Calculated properties

## surface reaction CFCO_ads → CF_ads + CO_ads over Ru(0001)
harmonic transition-state theory on r2SCAN+rVV10//rev-vdW-DF2 results
remark: the same calculation in rev-vdW-DF2 missed its lab check on barriers
log10 of the forward rate constant in s⁻¹ at 200 °C: 10.3
log10 of the forward rate constant in s⁻¹ at 300 °C: 10.8
log10 of the forward rate constant in s⁻¹ at 400 °C: 11.2
log10 of the reverse reaction rate per site in s⁻¹ at unit coverages and 300 °C: -1.9

## reaction Rh(acac)(CO)2* → Rh(CH3C(O)CHC(CH2)O)(CO)2* + H* on Rh(111) precovered with 3.8 NH per nm², 1.57 nm² cell, acac: acetylacetonate
harmonic transition-state theory on r2SCAN+rVV10//rev-vdW-DF2 results
remark: the same calculation in rev-vdW-DF2 missed its lab check on clean surfaces' barriers; the slab's lower magnetic state isn't used; may be too fast, as any rise to the separated fragments isn't counted
log10 of the forward rate constant in s⁻¹ at 200 °C: 10.4
log10 of the forward rate constant in s⁻¹ at 300 °C: 10.7
log10 of the forward rate constant in s⁻¹ at 400 °C: 11.0
log10 of the reactive sticking probability at 300 °C, assuming no blocking by the layer: 0.0

## the reaction acac* + HCOOH* → Hacac* + HCOO* on Ir(111), Hacac: acetylacetone (enol), acac: acetylacetonate
harmonic transition-state theory on r2SCAN+rVV10//rev-vdW-DF2 results
remark: the same calculation in rev-vdW-DF2 missed its lab check on barriers
log10 of the forward rate constant in site⁻¹ s⁻¹ at 200 °C and unit coverages: 12.3
log10 of the forward rate constant in site⁻¹ s⁻¹ at 300 °C and unit coverages: 12.3
log10 of the forward rate constant in site⁻¹ s⁻¹ at 400 °C and unit coverages: 12.3
log10 of the reverse reaction rate per site in s⁻¹ at unit coverages and 300 °C: 7.6

## Al(C2H5)Cl* dissociation into AlCl* and C2H5* on the Al-terminated θ-CuAl2(001) surface
harmonic transition-state theory on rev-vdW-DF2 results
remark: this method missed its lab check on barriers
log10 of the forward rate constant in s⁻¹ at 200 °C: 6.9
log10 of the forward rate constant in s⁻¹ at 300 °C: 8.0
log10 of the forward rate constant in s⁻¹ at 400 °C: 8.7
log10 of the reverse reaction rate per site in s⁻¹ at unit coverages and 300 °C: 10.0